Simulation summary

Calculations on the (11-20) surface of Eu2PI in R-3m (4.3 Å film) with PBEsol yield a magnetic moment per atom of 3.50 Bohr magnetons per atom.
Calculations on the (110) surface of TaMnRuGa in F-43m (4.3 Å film) with PBEsol+SOC yield a magnetic moment per atom of 0.58 Bohr magnetons per atom.
Calculations on the (100) surface plane of tetragonal Sr2MnO3F in P4/nmm (5.7 Å film) with HSE12s (remark: not the ground state) yield a magnetic moment per atom of 0.57 Bohr magnetons per atom.
Calculations on an ultrathin sheet of orthorhombic chromium thiochloride in Pmmn (1 layer) with HSE12 yield a magnetic moment per atom of 1.00 Bohr magnetons per atom.
With LDA, we obtain for the (100) surface of Mn2Ga5 in P4/mbm (8.7 Å film) a magnetic moment per atom of 0.66 Bohr magnetons per atom.
Calculations on trigonal MnSeF in P3m1 with r2SCAN+rVV10 yield a magnetic moment per atom of 1.33 Bohr magnetons per atom.
Calculations on Ba2Cu2CoO2Se2 in I4/mmm with r2SCAN (remark: doubtful: the cells may be in different spin or electronic states, so their differences needn't come from the stated change) yield a magnetic moment per atom of 0.30 Bohr magnetons per atom.
With EV93, we obtain for Pd4NiPt in P1 a magnetic moment per atom of 0.44 Bohr magnetons per atom.
With PBEsol, we obtain for a (010) slab of Sr2FeTaO6 (about 11 Å thick, with S for the outermost O) (remark: doubtful) a magnetic moment per atom of 0.40 Bohr magnetons per atom.
Calculations on the (010) surface plane of orthorhombic Ca2VO4 in Pbam (4.6 Å film) with HSE06 yield a magnetic moment per atom of 0.14 Bohr magnetons per atom.
Calculations on the (10-10) surface plane of trigonal Fe2Co3Ge in P-3m1 (3.4 Å film) with PBEsol yield a magnetic moment per atom of 1.70 Bohr magnetons per atom.
With r2SCAN, we obtain for a (100) film of Co3PtNi2 (about 11 Å thick (on the ordered crystal's own axes), with Pd for the outermost Ni) a magnetic moment per atom of 1.21 Bohr magnetons per atom.
Calculations on the (100) surface plane of monoclinic Ir2Ni8Zn in C2/m (12.2 Å film) with HSE06 yield a magnetic moment per atom of 0.82 Bohr magnetons per atom.
With PBEsol, we obtain for a (100) slab of WMoCr (about 9 Å thick (on the ordered crystal's own axes), with Fe for the outermost Cr) a magnetic moment per atom of 0.09 Bohr magnetons per atom.
Calculations on the (001) surface plane of monoclinic MnPt2Cu6 in C2/m (11.1 Å film) with PBEsol (remark: not the ground state) yield a magnetic moment per atom of 0.46 Bohr magnetons per atom.
With r2SCAN, we obtain for Fe2MoMn in Immm (remark: doubtful) a magnetic moment per atom of 1.46 Bohr magnetons per atom.